With rev-vdW-DF2, we obtain for the reaction SiH3CH3* → CH3* + SiH3* on Si-terminated NbSi2(10-12) precovered with 6.5 Br per nm² (1.53 nm² cell) (remark: the surface itself rearranges; the layer rearranges into a higher form than its reference, and a lower one may exist) a TS C···Si distance (bond cleavage) of 2.11 Å, an imaginary frequency of the transition state (magnitude, rigid slab) of 222 cm-1, a net adsorbate charge at the transition state from Bader analysis of -0.50 e and a ZPE difference between transition state and initial state of -0.08 eV.
With rev-vdW-DF2, we obtain for SiFCH₃_ad → CH₃_ad + SiF_ad on ZrSi₂(021) (Si-term., c < a < b) a TS C···Si distance (bond cleavage) of 2.21 Å, an imaginary frequency of the transition state (magnitude, rigid slab) of 197 cm-1, a net adsorbate charge at the transition state from Bader analysis of -0.50 e and a ZPE difference between transition state and initial state of -0.03 eV.